Calculated properties

Within r²SCAN+U, a (001) slab of MoSn2O6 in #136 (terminated by SnO2 over MoO2) is found to have an on-site magnetic moment μ of the outermost Mo atoms of 0.00 μ_B.
Within r²SCAN+rVV10, a (111) slab of BiTh in #221 (terminated by a half-occupied layer of Bi over Th) is found to have an on-site magnetic moment μ of the outermost Th atoms of 0.24 μ_B.
Within r2SCAN meta-GGA, a (001) slab of Cu9O20P4H2 in #2 (terminated by O (out of CuO) over CuO, P (out of OP), a half-occupied layer of O, a half-occupied layer of O, O (out of OP), H, Cu, Cu (out of CuO) and O) is found to have an on-site magnetic moment μ of the outermost Cu atoms of 0.58 μ_B.
Within r²SCAN+U, a (0001) slab of Mn3Na2Cl8 in #166 (terminated by Na over 4 Cl) is found to have an on-site magnetic moment μ of the outermost Mn atoms of 4.50 μ_B.
Within r²SCAN+U, a (101) slab of CrBaF4 in #140 (terminated by a half-occupied layer of Cr over F) is found to have an on-site magnetic moment μ of the outermost Cr atoms of 2.92 μ_B.
A (100) slab of La3Ni2O7 (La-327) in #63 (terminated by O over La) was studied in r2SCAN meta-GGA, where its on-site magnetic moment μ of the outermost Ni atoms equals 1.23 μ_B.
The (0001) surface of NiMn(SeO4)2 in P-3m1 (ending in O over half a plane of Mn and Se) was studied in r²SCAN+U, where its on-site magnetic moment μ of the outermost Mn atoms equals 4.06 μ_B and its on-site magnetic moment μ of the outermost Ni atoms equals 1.72 μ_B.
The (10-14) surface of TmFe2O4 in R-3m (ending in O over FeO) was studied in r2SCAN meta-GGA (remark: 4f moments left out), where its on-site magnetic moment μ of the outermost Fe atoms equals 3.65 μ_B.
A (110) slab of Co2(OH)3Cl (dicobalt chloride trihydroxide) in #12 (terminated by a half-occupied layer of Co over H) was studied in r²SCAN+U, where its on-site magnetic moment μ of the outermost Co atoms equals 2.47 μ_B.
A (100) slab of AgPt2Pd3 in #123 (terminated by a half-occupied layer of Pd over Pt2Ag) was studied in r2SCAN meta-GGA, where its on-site magnetic moment μ of the outermost Pd atoms equals 0.11 μ_B.
A (210) slab of Mn3SiO4F2 in #62 (terminated by Mn over F (out of OF), O (out of OF) and MnSiO2) was studied in r²SCAN+U, where its on-site magnetic moment μ of the outermost Mn atoms equals 3.93 μ_B.
Within r2SCAN meta-GGA, the (110) surface of TiFe4Sn in F-43m (ending in half a plane of Fe over TiFe2Sn) is found to have an on-site magnetic moment μ of the outermost Fe atoms of 2.94 μ_B and an on-site magnetic moment μ of the outermost Ti atoms of 1.23 μ_B.